Calculated properties

At the HSE06+D3(BJ) level, the (11-20) facet of Ga2SiTe (P3m1, No. 156) (d_slab = 6.2 Å) shows a calculated energy band gap of 1.1 eV.

At the PET-OMAD-S (machine-learned potential) level, the (1 0 1) facet of titanium diantimonide (TiSb2) (I4/mcm, No. 140) (d_slab = 8.7 Å) shows a surface formation energy of 1.0 J/m^2.

At the PET-OMAD-S (machine-learned potential) level, B1 titanium carbide shows an enthalpy of formation of -0.9 eV/atom. Experimentally, TiC (Fm-3m) has a formation enthalpy of -184.1 kJ/mol (298.15 K, oxygen bomb calorimetry).

According to DFT-PBEsol, the (10-10) surface of Na2ThF6 (P-62m) (20.7 Å film) has a calculated direct gap Eg,dir of 6.651 eV.

According to DFT-PBEsol, Ta_Mo in ReMoO6 (P4mm, No. 99) (site fraction 1/4) has a DOS within ~0.4 eV of EF of 0.163 states/eV per atom.

According to DFT-PBEsol, the (1 0 0) facet of sodium orthovanadate (Na3VO4) (I-42m, No. 121) (d_slab = 10.0 Å) has an EA of 2.5 eV.

At the DFT-PBE level, NiAs-type ZrTe (P63/mmc) shows a lattice parameter a of 3.747 angstrom, a lattice constant c of 7.934 angstrom, a volumetric mass density of 7.532 g cm⁻³, an average nearest-neighbor distance of 2.935 angstrom and a min. internuclear distance of 2.935 angstrom. Experiment gives it a = 3.953, c = 6.647 Å (NiAs type).

According to DFT (r2SCAN), GeSi2N4 (Imma, No. 74) (remark: doubtful: it includes the strain energy of another functional's geometry) has an enthalpy of formation of -0.7 eV/atom.